First-principles data

BIn2N4Sc (space group Cm) was studied in MACE-MPA-0 (machine-learned potential), where its formation energy from the elements equals -0.34 eV atom⁻¹. Within PBEsol+D3, AsIn3P2 (space group C2221) is found to have a formation energy from the elements of -0.20 eV atom⁻¹.